Q: What does PET-OMAD-S+D3(BJ) (machine-learned potential) give for In2TeSe (R3m) (-4.5% biaxial strain in the (0001) plane)?
A: The softest optical mode frequency at q = 0 (negative if unstable) is 23.47 1/cm.

Task: estimate the r²SCAN result for Al2 Lu1 O6 Y1 (I-42m).
Answer: calculated band-gap energy 4.3 eV

Q: What does PET-OMat-S+D3(BJ) (machine-learned potential) give for Mo1 O10 V2 W1 (P-4) (remark: without LO-TO splitting)?
A: The top zone-centre optical mode is 964 1/cm.

Q: What does GGA-PBE give for Al2 Mg3 N4 (C2/c) (-1.2% uniaxial strain along [100])?
A: The average electron effective mass is 0.26 m0.

Task: estimate the GGA-PBEsol result for Sr2TiMnO6 (P4/mmm) (+1.6% biaxial strain in the (001) plane) (remark: not the ground state).
Answer: (001) out-of-plane strain -0.928 %

Q: What does revTPSS give for Ge1 Hf1 O8 Si2 (P3m1) (remark: doubtful: it includes the strain energy of another functional's geometry)?
A: The formation energy is -2.6 eV/atom.

Q: What does GGA-PBE give for Al2 Ga2 La1 (I4/mmm)?
A: The formation energy is -0.5 eV/atom.

Task: estimate the LDA (VWN) result for Ba (Im-3m).
Answer: near-Fermi-level density of states (DOS, window half-width ≈ 0.2 eV) 1.232 states/eV per atom and average electron speed at the Fermi level 3.926 10⁵ m/s

Experiment gives Ta (Im-3m) a density of 16.65 g/cm³ (bcc) and a = 3.3 Å (bcc, bulk).
Task: estimate the GGA-PBEsol result for bcc Ta.
Answer: crystal density 17.00 g/cc, mean NN distance 2.843 Å, cell parameter a 3.282 Å and average distance from the Ta site to its 8 nearest neighbors 2.843 Å

Q: What does PET-OMat-S (machine-learned potential) give for Al1 Ga2 P1 Sb2 (Imm2)?
A: The softest optical mode frequency at q = 0 (negative if unstable) is 53.93 1/cm.

Task: estimate the GGA-PBE result for Ba1 O6 Sr1 Zr2 (Fm-3m) (at 4 GPa).
Answer: average electron effective mass 0.50 m0

Q: What does PET-OMat-S (machine-learned potential) give for Al1 As2 In6 P5 (R3m)?
A: The atomic volume is 26 Å³/atom.